We ran r2SCAN+D3(BJ) on the orthorhombic CeO4Sr2(100) surface (space group Pbam) (6.1 Å thick film) and found that its theoretical min. direct gap is 2.387 eV.
We ran PBEsol on In3Al2P5 (space group C2/m) and found that its Debye characteristic temperature from elastic data is 347.5 K.
When the tetragonal Fe4Ni5(100) surface (space group I4/mmm) (15.0 Å thick film) is calculated with PBEsol, the work function Φ is 4.49 eV.
When I substituting for Te in Na5CuO2Te (space group P4/mmm) (1 in 4) is calculated with PBEsol (remark: doubtful: it includes the strain energy of another functional's geometry), the substitution energy E_sub is 0.22 eV.
When the cubic CdF6Zr(001) surface (space group Fm-3m) (12.7 Å thick film) is calculated with WC, the E_vac − E_CBM is 4.10 eV.
We ran PBEsol on Zr2GaC (space group P63/mmc) and found that its mean atomic volume is 16.6 Å³ per atom.
We ran BEEF-vdW on the tetragonal BiLa2N(100) surface (space group P4/nmm) (11.9 Å thick film) (remark: doubtful: it includes the strain energy of another functional's geometry) and found that its γ_surf is 0.82 J/m2.
When a neutral Cu vacancy defect in tetragonal CuLiO4Sr2 (space group P4/mmm) (32-atom supercell, elemental reference states) is calculated with vdW-DF2, the E_f is 3.73 eV.
When the orthorhombic InNY2(001) surface (space group Cmcm) (7.2 Å thick film) is calculated with r2SCAN, the γ_surf is 1.01 J/m2.
We ran r2SCAN+rVV10 on the (100) surface of MnPdNiGa (space group I-4m2) (7.6 Å film) and found that its theoretical band gap is 0.00 eV.
We ran HSE06 on Co on the Zn site in B3 OZn (1 out of 16) (remark: doubtful) and found that its theoretical largest gap near E_F is 1.937 eV. Experimentally, undoped OZn (zinc blende, F-43m) has a band gap of 3.27 eV.
When TlHfS2Cl (space group P21/m) is calculated with PBEsol (remark: doubtful), the hole effective mass m_h* harmonically averaged over directions is 1.060 m0.
When S on the I site (site 2 of 2) in orthorhombic GaI3Na2 (space group Immm) (1 out of 27) is calculated with PBEsol, the total spin moment m_s of the cell is 0.962 Bohr magnetons and the maximum local spin moment is 0.092 Bohr magnetons.
When monoclinic In5Pt (space group P2_1/m) is calculated with PBEsol, the average DOS within approximately ±0.4 eV of the Fermi level is 0.401 states/eV per atom, the polycrystalline shear modulus in the Voigt-Reuss-Hill approximation is 16.72 GPa, the Young's modulus (Voigt–Reuss–Hill average) is 46.03 GPa, the Voigt-Reuss-Hill Poisson ratio ν_VRH is 0.376, the longitudinal sound velocity v_l (polycrystalline) is 3.017 km s⁻¹ and the speed of sound (shear waves, polycrystal) is 1.344 km s⁻¹.
We ran HSE06 on the cubic BiIrTh(110) surface (space group F-43m) (4.8 Å thick film) and found that its VBM depth below vacuum is 3.59 eV.
We ran GAM on Na on the Hf site in orthorhombic Al3Hf2Ti2 (space group Cmmm) (1 out of 8) (remark: doubtful: it includes the strain energy of another functional's geometry) and found that its substitution energy E_sub is 4.03 eV.
When NbMo3WAl (space group Cm) is calculated with LDA, the theoretical band gap is 0.00 eV.
We ran r2SCAN+SOC on the monoclinic SbSc5Se5(100) surface (space group C2/m) (17.3 Å thick film) and found that its average DOS within approximately ±0.2 eV of the Fermi level is 0.407 states/eV per atom.
We ran HSE06 on Li substituting for Sn in Ruddlesden-Popper Ba2SnO4 (space group I4/mmm) (1 in 5) and found that its substitution energy E_sub is 6.47 eV.
When a neutral Ba interstitial in hexagonal AlBaGe (space group P6_3/mmc) (48-atom supercell, elemental reference states) is calculated with r2SCAN (remark: doubtful), the E_f is 1.98 eV.
We ran PBEsol on the CsCl-type CdLu(110) surface (15.3 Å thick film) and found that its work function Φ is 3.88 eV.
We ran r2SCAN on a neutral Ta-on-Co antisite (next to 8 Co, 1 Nb and 3 W) in TaNbW2Co12 (space group P3m1) (48-atom cell) and found that its average outward breathing displacement of the defect's nearest neighbours is 0.075 Å and its maximum change in position of a host atom is 0.149 Å.
When the monoclinic Al2As4Ba2Sr(010) surface (space group C2/m) (8.3 Å thick film) is calculated with PBEsol, the VBM depth below vacuum is 3.34 eV.
When the (110) surface of BaSrMgAs2 (space group Cmc21) (13.1 Å film) is calculated with HISS+SOC, the E_vac − E_CBM is 1.69 eV.